Calculated properties

Task: estimate the r2SCAN+rVV10 result for a Co atom (bonded to 5 C and Co; one of 2 alike) of intact adsorbed dicobalt hexacarbonyl tert-butylacetylene on bare monoclinic ZrO2(-111) (coverage 0.75 per nm²) (remark: at best metastable, as a reacted form is lower).
Answer: minimum bond distance r_min(Co–C) 1.72 Å, maximum Co–C bond length 1.93 Å, length of the Co–Co bond 2.47 Å and height h above the top non-H atom of the adsorbate-free slab 2.7 Å